Calculated properties

Compound	Space group	System	Method	Remark	Result
OH-terminated amorphous Al2O3 (7.2 OH nm⁻²)	-	reaction Mo(CO)6 → Mo(CO)5* + CO at a full inhibitor layer of butanoic acid (bound by nPrCOOH + OH* → C4H7O2* + H2O; 4.5 per nm²), less one molecule per cell,, 1.11 nm² periodic slab model	r²SCAN+rVV10	not checked against measurements; one patch of a glass that a learned potential made; the reference layer relaxed to a lower form; the slab has a lower form	reaction energy before product desorption, relative to the separated reactants 0.79 eV; reaction energy between isolated reactants and isolated products 0.91 eV
MoSi2	I4/mmm	Si on Mo's site at the stacking fault on (110), with a shift of 1/4[1-11]	PBEsol on r²SCAN geometries	not checked against measurements; the reference site may not be converged	segregation energy at the site closest to the fault plane (negative = bound) -0.507 eV